A Cu dopant on a Ti site (Cu_Ti) in rutile (TiO2) (charge +2, spin 5/2, about C1 symmetry, nucleus: Ti with 6 O at 1.82 to 2.13 Å, 3.19 Å from the atom with the most spin) was studied in r2SCAN on HSE06 geometries (remark: not checked against measurements; a lower, rearranged state exists), where its nuclear quadrupole coupling constant C_Q of ⁴⁷Ti equals 18.6 MHz.